DFT results

Task: estimate the DFT-LDA result for P_S in CoTeS2 (space group R-3m, rhombohedral) (dopant: P, 25%).
Answer: density of electronic states g(E) within roughly 0.4 eV on either side of the Fermi level 0.647 states/eV per atom

Task: estimate the PBEsol+DMFT result for Ni3PtCo3 (0001) (space group P63/m, hexagonal) (film thickness 6.1 Å).
Answer: theoretical energy gap 0.00 eV

Task: estimate the r2SCAN meta-GGA result for Ru2CsAs2 (101) (space group I4/mmm, tetragonal) (film thickness 11.6 Å).
Answer: electron work function 3.91 eV

Task: estimate the DFT-LDA result for MnScGe (001) (space group I4/mmm, tetragonal) (film thickness 20.1 Å).
Answer: electron work function 3.58 eV

Task: estimate the HSE06 hybrid DFT result for monoclinic TaLaO4 (001) (space group P21/c, monoclinic) (film thickness 7.6 Å).
Answer: theoretical lowest direct bandgap 5.603 eV

Task: estimate the r2SCAN meta-GGA result for Hf_Mo in Mo2NbSi6 (space group C222, orthorhombic) (1 in every 8 substituted) (remark: doubtful: the average over energy may be far from the value at the Fermi level itself, and can even change the other way).
Answer: density of electronic states g(E) within roughly 0.4 eV on either side of the Fermi level 0.273 states/eV per atom

Q: What does PET-MAD-S 1.6 (machine-learned potential) give for BiCa4Te2I (100) (space group I4/mmm, tetragonal) (film thickness 12.7 Å)?
A: The specific surface energy is 0.33 J m⁻².

Q: What does DFT (PBEsol) give for V_Ti^{0} in Ti2HfBa3O9 (space group P-3m1, trigonal) (30-site supercell)?
A: The mean radial displacement of the defect's first coordination shell (positive outward) is 0.166 Å and the maximum host-atom displacement is 0.192 Å.